r2SCAN+rVV10 predicts that Sb3Se4 (C2/m) has a states at the Fermi level per eV per atom of its element (Sb 5s) of 0.007, a states at the Fermi level per eV per atom of its element (Sb 5p) of 0.29 and a states at the Fermi level per eV per atom of its element (Se 4p) of 0.079.
r2SCAN+rVV10 gives K₂Ca₃Cl₈ (#12) a hole mass (along b) of 4.0 m_e, a hole mass (at 2° from c) of 14 m_e and a hole mass (at 2° from the normal to the bc plane) of 41 m_e.
r2SCAN+U gives O3-type KCrO₂ an electrons per atom (filled shells, K 3p) of 5.9, a band centre from the valence band top (filled shells, K 3p) of -13.81 eV, an electrons per atom (filled shells, Cr 3d) of 4.1, a band centre from the valence band top (filled shells, Cr 3d) of -2.16 eV, an electrons per atom (filled shells, O 2p) of 5.1 and a band centre from the valence band top (filled shells, O 2p) of -3.19 eV.
r2SCAN+rVV10 predicts that YPSe4 (P21/c) has a formation energy of -0.99 eV per atom.
r2SCAN+U+rVV10 gives TlMn₃I₈ (#166) a formation energy of -0.72 eV per atom.
r²SCAN predicts that BaCaMg (#107) has a width of hyperbolic range of 0.00 eV and a mean interband ε2 from 800 to 2500 nm of 32.
r²SCAN predicts that Nd₃FeGaS₇ (#173) (remark: 4f levels left out; 4f moments left out) has a gap slope with pressure of -12.8 meV/GPa, a calculated gap slope with log volume of 0.80 eV, a calculated least direct gap slope with log volume of 0.24 eV, a log moment slope with log volume of 0.16 and a hydrostatic bulk modulus of 62.5 GPa.
r²SCAN gives In3Ga4Sn (Pmmn) a formation energy of 0.10 eV per atom.